Relaxed structures from a DFT study of an adlayer of NH3 on Rh(100)

They can include metastable forms and reference structures, such as a clean host or a free molecule. Learned potentials proposed many of the starting structures, and made any amorphous part.

A slab (H24N8Rh80), relaxed in rev-vdW-DF2 with the first 48 atoms held:
112
Lattice="10.7803 0 0 0 10.7803 0 0 0 25" pbc="T T F"
Rh 0 0 6
Rh 2.695 0 6
Rh 5.39 0 6
Rh 8.085 0 6
Rh 0 2.695 6
Rh 2.695 2.695 6
Rh 5.39 2.695 6
Rh 8.085 2.695 6
Rh 0 5.39 6
Rh 2.695 5.39 6
Rh 5.39 5.39 6
Rh 8.085 5.39 6
Rh 0 8.085 6
Rh 2.695 8.085 6
Rh 5.39 8.085 6
Rh 8.085 8.085 6
Rh 1.347 1.347 7.906
Rh 4.043 1.347 7.906
Rh 6.738 1.347 7.906
Rh 9.433 1.347 7.906
Rh 1.347 4.043 7.906
Rh 4.043 4.043 7.906
Rh 6.738 4.043 7.906
Rh 9.433 4.043 7.906
Rh 1.347 6.738 7.906
Rh 4.043 6.738 7.906
Rh 6.738 6.738 7.906
Rh 9.433 6.738 7.906
Rh 1.347 9.433 7.906
Rh 4.043 9.433 7.906
Rh 6.738 9.433 7.906
Rh 9.433 9.433 7.906
Rh 0 0 9.811
Rh 2.695 0 9.811
Rh 5.39 0 9.811
Rh 8.085 0 9.811
Rh 0 2.695 9.811
Rh 2.695 2.695 9.811
Rh 5.39 2.695 9.811
Rh 8.085 2.695 9.811
Rh 0 5.39 9.811
Rh 2.695 5.39 9.811
Rh 5.39 5.39 9.811
Rh 8.085 5.39 9.811
Rh 0 8.085 9.811
Rh 2.695 8.085 9.811
Rh 5.39 8.085 9.811
Rh 8.085 8.085 9.811
Rh 1.348 1.348 11.739
Rh 4.056 1.335 11.741
Rh 6.738 1.347 11.739
Rh 9.42 1.361 11.74
Rh 1.361 4.03 11.741
Rh 4.043 4.043 11.739
Rh 9.433 4.043 11.739
Rh 6.725 4.055 11.74
Rh 1.348 6.738 11.739
Rh 6.738 6.738 11.739
Rh 9.446 6.725 11.741
Rh 4.03 6.751 11.74
Rh 1.335 9.446 11.74
Rh 4.043 9.433 11.739
Rh 6.751 9.42 11.74
Rh 9.433 9.433 11.739
Rh 2.695 0 13.524
Rh 8.086 0.001 13.524
Rh 0 2.696 13.524
Rh 5.39 2.696 13.524
Rh 2.696 5.391 13.524
Rh 8.085 5.39 13.524
Rh 0 8.086 13.524
Rh 5.39 8.086 13.524
Rh 5.368 0.022 13.65
Rh 2.673 2.718 13.651
Rh 8.107 2.674 13.65
Rh 5.412 5.369 13.65
Rh 10.758 5.412 13.65
Rh 2.717 8.064 13.65
Rh 8.063 8.108 13.65
Rh 0.022 10.759 13.65
N 10.51 0.271 15.793
N 2.972 2.419 15.791
N 7.814 2.965 15.793
N 0.278 5.113 15.791
N 5.121 5.661 15.793
N 8.362 7.808 15.791
N 2.424 8.355 15.793
N 5.668 10.504 15.791
H 9.51 0.079 15.944
H 10.692 1.273 15.944
H 2.787 1.417 15.938
H 3.974 2.605 15.94
H 6.813 2.779 15.943
H 8.001 3.966 15.945
H 0.088 4.112 15.938
H 1.28 5.296 15.939
H 4.121 5.471 15.944
H 5.304 6.663 15.943
H 8.177 6.806 15.937
H 9.364 7.994 15.94
H 1.423 8.169 15.942
H 2.611 9.356 15.945
H 5.477 9.503 15.939
H 6.67 10.685 15.939
H 5.101 0.295 16.426
H 8.384 2.393 16.425
H 2.402 2.987 16.427
H 5.694 5.093 16.425
H 10.491 5.685 16.426
H 2.994 7.783 16.425
H 7.792 8.376 16.426
H 0.304 10.483 16.425

A slab (H24N8Rh80), relaxed in rev-vdW-DF2 with the first 48 atoms held:
112
Lattice="10.7803 0 0 0 10.7803 0 0 0 25" pbc="T T F"
Rh 0 0 6
Rh 2.695 0 6
Rh 5.39 0 6
Rh 8.085 0 6
Rh 0 2.695 6
Rh 2.695 2.695 6
Rh 5.39 2.695 6
Rh 8.085 2.695 6
Rh 0 5.39 6
Rh 2.695 5.39 6
Rh 5.39 5.39 6
Rh 8.085 5.39 6
Rh 0 8.085 6
Rh 2.695 8.085 6
Rh 5.39 8.085 6
Rh 8.085 8.085 6
Rh 1.347 1.347 7.906
Rh 4.043 1.347 7.906
Rh 6.738 1.347 7.906
Rh 9.433 1.347 7.906
Rh 1.347 4.043 7.906
Rh 4.043 4.043 7.906
Rh 6.738 4.043 7.906
Rh 9.433 4.043 7.906
Rh 1.347 6.738 7.906
Rh 4.043 6.738 7.906
Rh 6.738 6.738 7.906
Rh 9.433 6.738 7.906
Rh 1.347 9.433 7.906
Rh 4.043 9.433 7.906
Rh 6.738 9.433 7.906
Rh 9.433 9.433 7.906
Rh 0 0 9.811
Rh 2.695 0 9.811
Rh 5.39 0 9.811
Rh 8.085 0 9.811
Rh 0 2.695 9.811
Rh 2.695 2.695 9.811
Rh 5.39 2.695 9.811
Rh 8.085 2.695 9.811
Rh 0 5.39 9.811
Rh 2.695 5.39 9.811
Rh 5.39 5.39 9.811
Rh 8.085 5.39 9.811
Rh 0 8.085 9.811
Rh 2.695 8.085 9.811
Rh 5.39 8.085 9.811
Rh 8.085 8.085 9.811
Rh 1.347 1.347 11.739
Rh 4.029 1.335 11.74
Rh 6.737 1.347 11.739
Rh 9.446 1.36 11.74
Rh 4.042 4.043 11.739
Rh 6.725 4.029 11.74
Rh 9.433 4.043 11.739
Rh 1.36 4.056 11.74
Rh 1.347 6.738 11.739
Rh 6.737 6.737 11.739
Rh 9.419 6.725 11.74
Rh 4.056 6.751 11.74
Rh 1.335 9.419 11.74
Rh 4.043 9.433 11.739
Rh 6.75 9.446 11.74
Rh 9.433 9.433 11.739
Rh 0.001 0 13.524
Rh 5.39 0.001 13.524
Rh 2.693 2.695 13.524
Rh 8.085 2.693 13.524
Rh 0 5.391 13.524
Rh 5.391 5.39 13.524
Rh 2.695 8.084 13.523
Rh 8.084 8.085 13.523
Rh 2.717 0.023 13.651
Rh 5.413 2.717 13.651
Rh 10.758 2.672 13.651
Rh 2.672 5.368 13.651
Rh 8.107 5.413 13.651
Rh 0.023 8.107 13.651
Rh 5.368 8.062 13.651
Rh 8.062 10.758 13.651
N 8.379 0.261 15.789
N 5.095 2.436 15.789
N 0.259 2.99 15.789
N 7.825 5.096 15.789
N 2.989 5.65 15.789
N 10.485 7.827 15.789
N 5.649 8.381 15.789
N 2.434 10.486 15.789
H 9.394 0.132 15.903
H 4.079 2.567 15.902
H 0.13 4.006 15.901
H 7.954 4.081 15.903
H 4.005 5.522 15.903
H 9.469 7.955 15.901
H 5.518 9.396 15.902
H 2.564 9.471 15.903
H 8.139 1.245 15.968
H 5.333 1.452 15.97
H 1.242 2.75 15.97
H 6.842 5.338 15.969
H 2.748 6.634 15.968
H 10.726 6.843 15.971
H 6.634 8.142 15.969
H 1.45 10.726 15.968
H 3.055 0.222 16.421
H 10.417 2.476 16.422
H 5.611 3.057 16.421
H 2.473 5.029 16.421
H 8.447 5.612 16.421
H 5.029 7.864 16.421
H 0.219 8.45 16.421
H 7.863 10.42 16.421

A slab (H24N8Rh80), relaxed in rev-vdW-DF2 with the first 48 atoms held:
112
Lattice="10.7803 0 0 0 10.7803 0 0 0 25" pbc="T T F"
Rh 0 0 6
Rh 2.695 0 6
Rh 5.39 0 6
Rh 8.085 0 6
Rh 0 2.695 6
Rh 2.695 2.695 6
Rh 5.39 2.695 6
Rh 8.085 2.695 6
Rh 0 5.39 6
Rh 2.695 5.39 6
Rh 5.39 5.39 6
Rh 8.085 5.39 6
Rh 0 8.085 6
Rh 2.695 8.085 6
Rh 5.39 8.085 6
Rh 8.085 8.085 6
Rh 1.347 1.347 7.906
Rh 4.043 1.347 7.906
Rh 6.738 1.347 7.906
Rh 9.433 1.347 7.906
Rh 1.347 4.043 7.906
Rh 4.043 4.043 7.906
Rh 6.738 4.043 7.906
Rh 9.433 4.043 7.906
Rh 1.347 6.738 7.906
Rh 4.043 6.738 7.906
Rh 6.738 6.738 7.906
Rh 9.433 6.738 7.906
Rh 1.347 9.433 7.906
Rh 4.043 9.433 7.906
Rh 6.738 9.433 7.906
Rh 9.433 9.433 7.906
Rh 0 0 9.811
Rh 2.695 0 9.811
Rh 5.39 0 9.811
Rh 8.085 0 9.811
Rh 0 2.695 9.811
Rh 2.695 2.695 9.811
Rh 5.39 2.695 9.811
Rh 8.085 2.695 9.811
Rh 0 5.39 9.811
Rh 2.695 5.39 9.811
Rh 5.39 5.39 9.811
Rh 8.085 5.39 9.811
Rh 0 8.085 9.811
Rh 2.695 8.085 9.811
Rh 5.39 8.085 9.811
Rh 8.085 8.085 9.811
Rh 1.347 1.347 11.739
Rh 4.029 1.334 11.74
Rh 6.738 1.348 11.739
Rh 9.446 1.361 11.74
Rh 4.043 4.043 11.739
Rh 6.724 4.029 11.74
Rh 9.433 4.043 11.739
Rh 1.361 4.056 11.74
Rh 1.347 6.738 11.739
Rh 6.738 6.738 11.739
Rh 9.419 6.724 11.74
Rh 4.056 6.751 11.74
Rh 1.334 9.419 11.74
Rh 4.043 9.433 11.739
Rh 6.751 9.446 11.74
Rh 9.433 9.433 11.739
Rh -0.001 0 13.524
Rh 5.39 -0.001 13.524
Rh 2.696 2.695 13.524
Rh 8.085 2.696 13.524
Rh 0 5.39 13.524
Rh 5.39 5.39 13.524
Rh 2.695 8.086 13.524
Rh 8.086 8.085 13.524
Rh 2.718 0.022 13.651
Rh 5.412 2.718 13.651
Rh 10.758 2.673 13.651
Rh 2.673 5.367 13.651
Rh 8.108 5.412 13.651
Rh 0.022 8.108 13.651
Rh 5.367 8.063 13.651
Rh 8.063 10.758 13.651
N 8.357 0.284 15.789
N 5.117 2.412 15.789
N 0.284 2.967 15.789
N 7.801 5.118 15.789
N 2.967 5.674 15.789
N 10.508 7.801 15.789
N 5.674 8.357 15.789
N 2.411 10.508 15.789
H 9.353 0.079 15.946
H 8.192 1.292 15.922
H 5.285 1.404 15.923
H 4.121 2.615 15.944
H 1.292 2.802 15.922
H 0.078 3.963 15.946
H 8.005 4.121 15.945
H 6.794 5.285 15.923
H 3.963 5.469 15.946
H 2.802 6.682 15.922
H 10.675 6.794 15.923
H 9.511 8.005 15.945
H 6.682 8.193 15.921
H 5.468 9.353 15.946
H 2.615 9.511 15.945
H 1.404 10.675 15.923
H 2.962 0.315 16.424
H 10.515 2.378 16.424
H 5.704 2.963 16.424
H 2.378 5.125 16.424
H 8.353 5.705 16.424
H 5.125 7.768 16.424
H 0.314 8.353 16.424
H 7.768 10.515 16.424

A slab (H24N8Rh80), relaxed in rev-vdW-DF2 with the first 48 atoms held:
112
Lattice="10.7803 0 0 0 10.7803 0 0 0 25" pbc="T T F"
Rh 0 0 6
Rh 2.695 0 6
Rh 5.39 0 6
Rh 8.085 0 6
Rh 0 2.695 6
Rh 2.695 2.695 6
Rh 5.39 2.695 6
Rh 8.085 2.695 6
Rh 0 5.39 6
Rh 2.695 5.39 6
Rh 5.39 5.39 6
Rh 8.085 5.39 6
Rh 0 8.085 6
Rh 2.695 8.085 6
Rh 5.39 8.085 6
Rh 8.085 8.085 6
Rh 1.347 1.347 7.906
Rh 4.043 1.347 7.906
Rh 6.738 1.347 7.906
Rh 9.433 1.347 7.906
Rh 1.347 4.043 7.906
Rh 4.043 4.043 7.906
Rh 6.738 4.043 7.906
Rh 9.433 4.043 7.906
Rh 1.347 6.738 7.906
Rh 4.043 6.738 7.906
Rh 6.738 6.738 7.906
Rh 9.433 6.738 7.906
Rh 1.347 9.433 7.906
Rh 4.043 9.433 7.906
Rh 6.738 9.433 7.906
Rh 9.433 9.433 7.906
Rh 0 0 9.811
Rh 2.695 0 9.811
Rh 5.39 0 9.811
Rh 8.085 0 9.811
Rh 0 2.695 9.811
Rh 2.695 2.695 9.811
Rh 5.39 2.695 9.811
Rh 8.085 2.695 9.811
Rh 0 5.39 9.811
Rh 2.695 5.39 9.811
Rh 5.39 5.39 9.811
Rh 8.085 5.39 9.811
Rh 0 8.085 9.811
Rh 2.695 8.085 9.811
Rh 5.39 8.085 9.811
Rh 8.085 8.085 9.811
Rh 1.347 1.347 11.739
Rh 4.029 1.334 11.74
Rh 6.738 1.347 11.739
Rh 9.446 1.361 11.74
Rh 4.043 4.043 11.739
Rh 6.724 4.029 11.74
Rh 9.433 4.043 11.739
Rh 1.361 4.056 11.74
Rh 1.347 6.738 11.739
Rh 6.738 6.738 11.739
Rh 9.419 6.724 11.74
Rh 4.056 6.751 11.74
Rh 1.334 9.419 11.74
Rh 4.043 9.433 11.739
Rh 6.751 9.446 11.74
Rh 9.433 9.433 11.739
Rh 0 0 13.524
Rh 5.39 0 13.524
Rh 2.695 2.695 13.524
Rh 8.085 2.694 13.524
Rh 0 5.391 13.524
Rh 5.391 5.39 13.524
Rh 2.695 8.085 13.524
Rh 8.085 8.085 13.524
Rh 2.717 0.023 13.651
Rh 5.413 2.717 13.651
Rh 10.758 2.672 13.651
Rh 2.672 5.368 13.651
Rh 8.107 5.413 13.651
Rh 0.023 8.107 13.651
Rh 5.368 8.062 13.651
Rh 8.062 10.758 13.651
N 8.37 0.269 15.789
N 5.104 2.425 15.789
N 0.27 2.978 15.789
N 7.816 5.102 15.789
N 2.978 5.66 15.789
N 10.494 7.814 15.789
N 5.659 8.37 15.789
N 2.425 10.494 15.789
H 9.378 0.103 15.921
H 8.165 1.264 15.949
H 5.312 1.43 15.948
H 4.096 2.588 15.919
H 1.266 2.773 15.947
H 0.104 3.986 15.923
H 7.974 4.092 15.915
H 3.986 5.495 15.922
H 2.772 6.656 15.947
H 10.703 6.819 15.948
H 9.485 7.975 15.918
H 6.654 8.162 15.949
H 5.496 9.378 15.92
H 2.587 9.486 15.919
H 1.43 10.703 15.949
H 6.823 5.314 15.952
H 3.017 0.261 16.423
H 10.461 2.428 16.423
H 5.651 3.016 16.423
H 2.429 5.071 16.423
H 8.412 5.643 16.424
H 5.068 7.822 16.423
H 0.259 8.406 16.424
H 7.821 10.459 16.423

A slab (H30N10Rh80), relaxed in rev-vdW-DF2 with the first 48 atoms held:
120
Lattice="10.7803 0 0 0 10.7803 0 0 0 25" pbc="T T F"
Rh 0 0 6
Rh 2.695 0 6
Rh 5.39 0 6
Rh 8.085 0 6
Rh 0 2.695 6
Rh 2.695 2.695 6
Rh 5.39 2.695 6
Rh 8.085 2.695 6
Rh 0 5.39 6
Rh 2.695 5.39 6
Rh 5.39 5.39 6
Rh 8.085 5.39 6
Rh 0 8.085 6
Rh 2.695 8.085 6
Rh 5.39 8.085 6
Rh 8.085 8.085 6
Rh 1.347 1.347 7.906
Rh 4.043 1.347 7.906
Rh 6.738 1.347 7.906
Rh 9.433 1.347 7.906
Rh 1.347 4.043 7.906
Rh 4.043 4.043 7.906
Rh 6.738 4.043 7.906
Rh 9.433 4.043 7.906
Rh 1.347 6.738 7.906
Rh 4.043 6.738 7.906
Rh 6.738 6.738 7.906
Rh 9.433 6.738 7.906
Rh 1.347 9.433 7.906
Rh 4.043 9.433 7.906
Rh 6.738 9.433 7.906
Rh 9.433 9.433 7.906
Rh 0 0 9.811
Rh 2.695 0 9.811
Rh 5.39 0 9.811
Rh 8.085 0 9.811
Rh 0 2.695 9.811
Rh 2.695 2.695 9.811
Rh 5.39 2.695 9.811
Rh 8.085 2.695 9.811
Rh 0 5.39 9.811
Rh 2.695 5.39 9.811
Rh 5.39 5.39 9.811
Rh 8.085 5.39 9.811
Rh 0 8.085 9.811
Rh 2.695 8.085 9.811
Rh 5.39 8.085 9.811
Rh 8.085 8.085 9.811
Rh 1.354 1.344 11.713
Rh 4.045 1.343 11.734
Rh 9.407 1.339 11.74
Rh 4.041 4.045 11.734
Rh 6.737 4.02 11.735
Rh 9.437 4.042 11.73
Rh 1.35 4.069 11.738
Rh 4.032 6.735 11.74
Rh 6.728 6.743 11.72
Rh 9.454 6.741 11.736
Rh 1.345 9.424 11.739
Rh 4.04 9.429 11.745
Rh 6.728 9.437 11.741
Rh 9.427 9.434 11.739
Rh 6.739 1.354 11.751
Rh 1.335 6.737 11.766
Rh 0.005 0.029 13.521
Rh 5.385 0.007 13.528
Rh 0.019 2.679 13.518
Rh 2.679 2.689 13.515
Rh 5.408 5.392 13.523
Rh 8.065 5.405 13.513
Rh 2.696 8.08 13.53
Rh 8.085 8.062 13.519
Rh 2.704 0.016 13.639
Rh 5.385 2.697 13.63
Rh 8.089 2.731 13.638
Rh 8.112 10.774 13.64
Rh 10.746 5.348 13.651
Rh 2.71 5.377 13.652
Rh 0.019 8.089 13.651
Rh 5.41 8.092 13.651
H 10.39 9.622 15.693
H 9.384 2.272 15.842
N 5.057 2.69 15.788
N 8.446 2.695 15.798
H 4.034 2.793 15.842
N 2.946 5.42 15.822
N 10.653 5.404 15.815
N 5.146 8.061 15.818
N 10.506 8.597 15.8
H 7.663 9.329 15.755
N 7.721 10.361 15.777
N 2.568 10.565 15.796
H 1.352 2.58 15.948
H 7.317 5.676 15.9
H 4.135 7.907 15.93
H 2.442 9.553 15.929
H 3.961 5.36 15.966
H 6.776 10.73 15.963
H 1.749 0.294 16.148
H 0.337 6.276 16.078
H 9.616 8.188 16.112
H 5.323 1.793 16.214
H 8.45 3.631 16.227
H 9.687 5.433 16.169
H 2.622 6.332 16.166
H 5.673 7.291 16.243
H 3.42 0.092 16.279
H 7.785 2.102 16.307
H 5.52 3.474 16.262
H 0.37 4.619 16.259
H 2.466 4.661 16.329
H 5.391 8.947 16.272
H 0.465 8.412 16.49
H 8.387 10.663 16.499
N 1.374 2.893 16.945
N 7.639 5.59 16.892
H 7.811 6.544 17.231
H 2.172 2.437 17.4
H 0.534 2.518 17.4
H 6.864 5.215 17.452

A slab (H30N10Rh80), relaxed in rev-vdW-DF2 with the first 48 atoms held:
120
Lattice="10.7803 0 0 0 10.7803 0 0 0 25" pbc="T T F"
Rh 0 0 6
Rh 2.695 0 6
Rh 5.39 0 6
Rh 8.085 0 6
Rh 0 2.695 6
Rh 2.695 2.695 6
Rh 5.39 2.695 6
Rh 8.085 2.695 6
Rh 0 5.39 6
Rh 2.695 5.39 6
Rh 5.39 5.39 6
Rh 8.085 5.39 6
Rh 0 8.085 6
Rh 2.695 8.085 6
Rh 5.39 8.085 6
Rh 8.085 8.085 6
Rh 1.347 1.347 7.906
Rh 4.043 1.347 7.906
Rh 6.738 1.347 7.906
Rh 9.433 1.347 7.906
Rh 1.347 4.043 7.906
Rh 4.043 4.043 7.906
Rh 6.738 4.043 7.906
Rh 9.433 4.043 7.906
Rh 1.347 6.738 7.906
Rh 4.043 6.738 7.906
Rh 6.738 6.738 7.906
Rh 9.433 6.738 7.906
Rh 1.347 9.433 7.906
Rh 4.043 9.433 7.906
Rh 6.738 9.433 7.906
Rh 9.433 9.433 7.906
Rh 0 0 9.811
Rh 2.695 0 9.811
Rh 5.39 0 9.811
Rh 8.085 0 9.811
Rh 0 2.695 9.811
Rh 2.695 2.695 9.811
Rh 5.39 2.695 9.811
Rh 8.085 2.695 9.811
Rh 0 5.39 9.811
Rh 2.695 5.39 9.811
Rh 5.39 5.39 9.811
Rh 8.085 5.39 9.811
Rh 0 8.085 9.811
Rh 2.695 8.085 9.811
Rh 5.39 8.085 9.811
Rh 8.085 8.085 9.811
Rh 1.354 1.36 11.74
Rh 4.035 1.36 11.739
Rh 6.745 1.36 11.739
Rh 9.426 1.36 11.74
Rh 1.341 6.738 11.738
Rh 4.051 6.74 11.74
Rh 6.73 6.74 11.74
Rh 9.439 6.738 11.739
Rh 1.344 9.43 11.705
Rh 4.046 9.431 11.706
Rh 6.735 9.431 11.706
Rh 9.437 9.43 11.705
Rh 1.349 4.044 11.766
Rh 4.043 4.042 11.764
Rh 6.738 4.042 11.764
Rh 9.432 4.043 11.766
Rh 2.694 8.126 13.501
Rh 8.086 8.126 13.501
Rh 0 10.747 13.498
Rh 5.39 10.749 13.495
Rh 0 2.713 13.645
Rh 2.696 2.651 13.634
Rh 5.39 2.714 13.645
Rh 8.085 2.651 13.634
Rh 0 5.385 13.563
Rh 2.692 5.416 13.637
Rh 5.39 5.384 13.56
Rh 8.089 5.416 13.637
Rh 0 8.057 13.634
Rh 5.39 8.053 13.639
Rh 2.696 10.76 13.553
Rh 8.085 10.76 13.552
H 2.736 7.126 15.619
H 8.051 7.125 15.619
N 0.004 1.934 15.721
N 5.394 1.934 15.723
H 0.831 1.325 15.755
H 4.567 1.326 15.762
H 6.222 1.326 15.755
H 9.958 1.326 15.764
N 2.695 3.07 15.78
N 8.094 3.07 15.78
N 2.754 6.096 15.761
N 8.027 6.096 15.761
N 0.003 8.387 15.78
N 5.394 8.46 15.778
H 3.529 3.644 15.928
H 7.261 3.646 15.933
H 1.865 3.654 15.92
H 8.925 3.652 15.916
H 4.553 9.027 15.942
H 6.235 9.027 15.938
H 0.845 8.941 15.976
H 9.943 8.941 15.979
H 2.683 10.675 16.148
H 8.108 10.675 16.148
H 3.636 5.844 16.224
H 7.142 5.848 16.221
H 1.947 5.823 16.334
H 8.83 5.818 16.338
H 0.004 7.521 16.329
H 2.689 2.252 16.414
H 8.102 2.252 16.414
H 5.395 7.634 16.387
H 0.008 2.572 16.529
H 5.398 2.57 16.532
N 2.683 0.272 17.124
N 8.111 0.272 17.123
H 1.861 10.663 17.598
H 3.502 10.659 17.599
H 7.288 10.665 17.598
H 8.93 10.655 17.598

A slab (H30N10Rh80), relaxed in rev-vdW-DF2 with the first 48 atoms held:
120
Lattice="10.7803 0 0 0 10.7803 0 0 0 25" pbc="T T F"
Rh 0 0 6
Rh 2.695 0 6
Rh 5.39 0 6
Rh 8.085 0 6
Rh 0 2.695 6
Rh 2.695 2.695 6
Rh 5.39 2.695 6
Rh 8.085 2.695 6
Rh 0 5.39 6
Rh 2.695 5.39 6
Rh 5.39 5.39 6
Rh 8.085 5.39 6
Rh 0 8.085 6
Rh 2.695 8.085 6
Rh 5.39 8.085 6
Rh 8.085 8.085 6
Rh 1.347 1.347 7.906
Rh 4.043 1.347 7.906
Rh 6.738 1.347 7.906
Rh 9.433 1.347 7.906
Rh 1.347 4.043 7.906
Rh 4.043 4.043 7.906
Rh 6.738 4.043 7.906
Rh 9.433 4.043 7.906
Rh 1.347 6.738 7.906
Rh 4.043 6.738 7.906
Rh 6.738 6.738 7.906
Rh 9.433 6.738 7.906
Rh 1.347 9.433 7.906
Rh 4.043 9.433 7.906
Rh 6.738 9.433 7.906
Rh 9.433 9.433 7.906
Rh 0 0 9.811
Rh 2.695 0 9.811
Rh 5.39 0 9.811
Rh 8.085 0 9.811
Rh 0 2.695 9.811
Rh 2.695 2.695 9.811
Rh 5.39 2.695 9.811
Rh 8.085 2.695 9.811
Rh 0 5.39 9.811
Rh 2.695 5.39 9.811
Rh 5.39 5.39 9.811
Rh 8.085 5.39 9.811
Rh 0 8.085 9.811
Rh 2.695 8.085 9.811
Rh 5.39 8.085 9.811
Rh 8.085 8.085 9.811
Rh 1.364 1.332 11.721
Rh 4.059 1.35 11.738
Rh 9.412 1.344 11.739
Rh 4.049 4.035 11.723
Rh 6.744 4.029 11.737
Rh 1.345 4.053 11.727
Rh 9.441 4.054 11.746
Rh 1.339 6.749 11.749
Rh 4.035 6.739 11.729
Rh 6.735 6.735 11.721
Rh 9.462 6.74 11.747
Rh 1.36 9.437 11.743
Rh 4.045 9.432 11.749
Rh 6.726 9.425 11.743
Rh 9.431 9.431 11.737
Rh 6.75 1.361 11.756
Rh 0.002 0.025 13.52
Rh 5.401 0.002 13.521
Rh 0.022 2.682 13.522
Rh 2.675 2.709 13.523
Rh 2.72 5.392 13.542
Rh 5.392 5.382 13.521
Rh 8.062 5.409 13.54
Rh 2.691 8.073 13.536
Rh 8.078 8.063 13.522
Rh 5.352 2.679 13.646
Rh 8.083 2.692 13.629
Rh 10.764 8.105 13.647
Rh 8.099 10.775 13.646
Rh 2.669 0.005 13.661
Rh 10.751 5.359 13.657
Rh 5.402 8.112 13.655
H 9.551 3.107 15.7
H 4.179 10.639 15.748
N 5.38 2.878 15.797
N 8.521 3.07 15.769
N 0.408 5.4 15.787
H 1.287 5.933 15.849
H 4.223 7.247 15.84
N 5.171 7.643 15.772
N 0.132 8.445 15.789
H 7.913 9.341 15.781
N 7.946 10.371 15.781
N 3.155 10.778 15.791
H 2.271 3.035 15.9
H 5.679 3.85 15.951
H 8.165 4.01 15.977
H 8.289 6.67 15.997
H 5.855 6.908 15.991
H 1.113 8.251 16.025
H 10.724 9.439 15.952
H 0.047 1.035 16.08
H 0.607 4.448 16.106
H 7.041 10.719 16.117
H 6.063 2.234 16.203
H 4.465 2.734 16.25
H 2.959 0.883 16.275
H 2.733 9.988 16.289
H 10.451 5.828 16.364
H 10.277 7.872 16.362
H 5.276 8.432 16.419
H 8.736 10.715 16.354
H 8.241 2.39 16.484
N 2.542 2.964 16.91
N 10.519 0.785 17.045
N 8.593 6.734 16.995
H 2.764 3.916 17.22
H 1.712 2.659 17.429
H 8.126 7.552 17.402
H 0.537 0.357 17.524
H 10.315 1.657 17.543
H 8.207 5.918 17.482

A slab (H30N10Rh80), relaxed in rev-vdW-DF2 with the first 48 atoms held:
120
Lattice="10.7803 0 0 0 10.7803 0 0 0 25" pbc="T T F"
Rh 0 0 6
Rh 2.695 0 6
Rh 5.39 0 6
Rh 8.085 0 6
Rh 0 2.695 6
Rh 2.695 2.695 6
Rh 5.39 2.695 6
Rh 8.085 2.695 6
Rh 0 5.39 6
Rh 2.695 5.39 6
Rh 5.39 5.39 6
Rh 8.085 5.39 6
Rh 0 8.085 6
Rh 2.695 8.085 6
Rh 5.39 8.085 6
Rh 8.085 8.085 6
Rh 1.347 1.347 7.906
Rh 4.043 1.347 7.906
Rh 6.738 1.347 7.906
Rh 9.433 1.347 7.906
Rh 1.347 4.043 7.906
Rh 4.043 4.043 7.906
Rh 6.738 4.043 7.906
Rh 9.433 4.043 7.906
Rh 1.347 6.738 7.906
Rh 4.043 6.738 7.906
Rh 6.738 6.738 7.906
Rh 9.433 6.738 7.906
Rh 1.347 9.433 7.906
Rh 4.043 9.433 7.906
Rh 6.738 9.433 7.906
Rh 9.433 9.433 7.906
Rh 0 0 9.811
Rh 2.695 0 9.811
Rh 5.39 0 9.811
Rh 8.085 0 9.811
Rh 0 2.695 9.811
Rh 2.695 2.695 9.811
Rh 5.39 2.695 9.811
Rh 8.085 2.695 9.811
Rh 0 5.39 9.811
Rh 2.695 5.39 9.811
Rh 5.39 5.39 9.811
Rh 8.085 5.39 9.811
Rh 0 8.085 9.811
Rh 2.695 8.085 9.811
Rh 5.39 8.085 9.811
Rh 8.085 8.085 9.811
Rh 1.335 1.341 11.74
Rh 4.045 1.351 11.705
Rh 6.737 1.352 11.738
Rh 4.045 4.039 11.706
Rh 6.736 4.033 11.74
Rh 1.335 4.051 11.739
Rh 1.335 6.731 11.74
Rh 4.045 6.741 11.705
Rh 6.737 6.742 11.738
Rh 1.335 9.441 11.739
Rh 4.045 9.429 11.706
Rh 6.736 9.423 11.74
Rh 9.432 1.343 11.766
Rh 9.434 4.04 11.763
Rh 9.432 6.733 11.766
Rh 9.434 9.43 11.763
Rh 5.35 0.002 13.501
Rh 2.727 2.695 13.496
Rh 5.35 5.392 13.501
Rh 2.727 8.085 13.496
Rh 0.044 -0.001 13.634
Rh 2.715 0 13.553
Rh 8.059 0.007 13.637
Rh 5.42 2.699 13.636
Rh 8.091 2.692 13.561
Rh 10.762 2.696 13.645
Rh 0.044 5.389 13.634
Rh 2.715 5.39 13.553
Rh 8.059 5.397 13.637
Rh 5.42 8.089 13.636
Rh 8.091 8.082 13.561
Rh 10.762 8.086 13.645
H 6.354 5.274 15.624
H 6.354 10.661 15.624
N 0.761 2.72 15.722
H 1.358 3.555 15.741
N 0.761 8.11 15.722
H 1.359 8.945 15.74
N 10.404 0.035 15.78
H 1.379 1.902 15.779
N 5.053 2.619 15.778
N 7.384 5.24 15.758
N 10.404 5.425 15.78
H 1.38 7.292 15.779
N 5.051 8.01 15.778
N 7.384 10.626 15.758
H 9.818 0.867 15.895
H 4.485 1.773 15.905
H 9.819 6.258 15.896
H 4.482 7.164 15.904
H 4.501 3.452 16.014
H 9.832 4.595 15.953
H 4.498 8.842 16.012
H 9.832 9.984 15.953
H 7.631 4.319 16.144
H 2.799 5.38 16.148
H 7.63 9.704 16.14
H 2.798 10.772 16.149
H 0.441 0.057 16.414
H 7.669 0.597 16.398
H 5.901 2.572 16.354
H 0.442 5.447 16.413
H 7.668 5.994 16.395
H 5.897 7.963 16.356
H 0.123 2.728 16.53
H 0.124 8.119 16.53
N 2.421 0.018 17.125
N 2.422 5.405 17.124
H 2.863 0.814 17.597
H 2.763 4.563 17.6
H 2.864 6.202 17.596
H 2.762 9.956 17.602
